DFT results

HSE06 hybrid DFT predicts that Y3C(11-20) surface (space group R-3m, No. 166) (7.1-Å-thick slab) has a density of states within about 0.2 eV of the Fermi energy of 0.603 states/eV per atom.

DFT (PBEsol) predicts that Hf5Ru4Ni (space group P4/mmm, No. 123) has a density of states within about 0.2 eV of the Fermi energy of 0.604 states/eV per atom.

HSE06 hybrid DFT gives a thin (110)-oriented layer of NbNi2Sn (~11 Å thick, outermost Sn replaced by Pb) a density of states within about 0.2 eV of the Fermi energy of 0.347 states/eV per atom.

HISS gives Fe4IrAl5(110) surface (space group P4/mmm, No. 123) (6.1-Å-thick slab) a density of states within about 0.2 eV of the Fermi energy of 0.237 states/eV per atom, a spin polarization around the Fermi energy of 12.05 % and a largest atomic spin magnetic moment of 2.800 μB.

r2SCAN meta-GGA predicts that TaSn2(11-20) surface (space group P6_222, No. 180) (6.2-Å-thick slab) has a density of states within about 0.2 eV of the Fermi energy of 0.870 states/eV per atom.

HSE06 hybrid DFT gives InGaBi2(110) surface (space group C2/m, No. 12) (8.5-Å-thick slab) (remark: doubtful) a density of states within about 0.2 eV of the Fermi energy of 0.421 states/eV per atom.

r2SCAN meta-GGA gives In3Sb2(10-10) surface (space group P-3m1, No. 164) (12.7-Å-thick slab) (remark: doubtful) a density of states within about 0.2 eV of the Fermi energy of 0.312 states/eV per atom.

r2SCAN+rVV10 predicts that Co2Fe (space group I4/mcm, No. 140) has a density of states within about 0.2 eV of the Fermi energy of 0.782 states/eV per atom, a spin polarization around the Fermi energy of -62.53 % and a largest atomic spin magnetic moment of 2.581 μB.